Computed values

PBEsol run on tetragonal HgMgGe2As4 (I-4, #82) finished: B_0 = 59 GPa
r2SCAN+rVV10 run on trigonal Ga2Mn2Se5 (P-3m1, #164) (remark: not the ground state) finished: B_0 = 42 GPa
SevenNet-l3i5 (machine-learned potential) run on hexagonal Na2Ag2GeSn (P-6m2, #187) finished: B_0 = 43 GPa
r2SCAN run on monoclinic BiLaRb2Se4 (P2/m, #10), at 1 GPa finished: B_0 = 40 GPa
PBEsol run on cubic AlPtTa6 (Pm-3, #200) finished: B_0 = 219 GPa
SevenNet-l3i5+D3(BJ) (machine-learned potential) run on Na2H4InO4F (P4/nmm) finished: B_0 = 31 GPa
PET-OMat-S (machine-learned potential) run on orthorhombic NbTi3Si2 (Fmm2, #42) finished: B_0 = 152 GPa
PET-OMAD-S (machine-learned potential) run on tetragonal W4Ti5 (I4/mmm, #139) finished: B_0 = 154 GPa
PBEsol run on tetragonal Pt4Zr3As4 (I-42m, #121), on the lattice of Zr3Pt4Sb4 finished: B_0 = 71 GPa
PET-MAD-S 1.6 (machine-learned potential) run on orthorhombic Nb5Sb (Cmmm, #65) finished: B_0 = 151 GPa
PBEsol run on cubic InCuPdTa (F-43m, #216) finished: B_0 = 177 GPa
PBEsol run on monoclinic Ga2HfF8 (C2/m, #12) finished: B_0 = 50 GPa
PBEsol run on monoclinic Zn6SSeTe4 (Cm, #8) finished: B_0 = 35 GPa
r2SCAN run on rhombohedral ScBi2TiO6 (R3, #146), on the lattice of TiBi2FeO6 finished: B_0 = 128 GPa
MACE-MPA-0 (machine-learned potential) run on monoclinic Co6Pt2Fe (C2/m, #12) finished: B_0 = 200 GPa
rigid-ion Morse (force field) run on orthorhombic Zn2BaO3 (Immm, #71) (remark: doubtful: it relaxed to a cell whose proportions differ from the given one's by over 8%) finished: B_0 = 122 GPa
PET-OMat-S (machine-learned potential) run on ZrFe2Sn (Fm-3m), on the lattice of ZrRu2Sn finished: B_0 = 96 GPa
r2SCAN run on tetragonal Ag2Ni5Sb (I4/mmm, #139) finished: B_0 = 164 GPa
PBEsol run on tetragonal Al4Ag2PtRh (P4mm, #99) finished: B_0 = 142 GPa
EAM (force field) run on tetragonal AuPt4Ti5 (P4/mmm, #123) finished: B_0 = 146 GPa
MACE-MPA-0 (machine-learned potential) run on monoclinic CoFe2Ni3 (Cm, #8) finished: B_0 = 180 GPa
PET-OMat-S (machine-learned potential) run on monoclinic Ni2PtRh2Fe3 (Cm, #8) finished: B_0 = 138 GPa
PBEsol run on trigonal CdSr2H6 (P-3m1, #164) finished: B_0 = 51 GPa
PET-OMat-S (machine-learned potential) run on trigonal Al4CuAg2Ir (P3m1, #156) finished: B_0 = 115 GPa
PBEsol run on tetragonal PbNbTiHf (P4mm, #99) finished: B_0 = 121 GPa
EAM (force field) run on tetragonal AgTi (I41/amd, #141) finished: B_0 = 113 GPa
r2SCAN run on SrCdSSe (R3m) finished: B_0 = 59 GPa
optB88-vdW run on cubic AlFeRuTa (F-43m, #216) finished: B_0 = 231 GPa
PBEsol run on hexagonal PbTi4SiN2 (P-6m2, #187) finished: B_0 = 161 GPa
PET-OMat-S (machine-learned potential) run on cubic AlCr4Mn (F-43m, #216) finished: B_0 = 182 GPa
MACE-MPA-0 (machine-learned potential) run on monoclinic HgLi2SiS3Se (Cm, #8) finished: B_0 = 36 GPa
MACE-MPA-0 (machine-learned potential) run on Ta3W3Ru2 (Immm) finished: B_0 = 281 GPa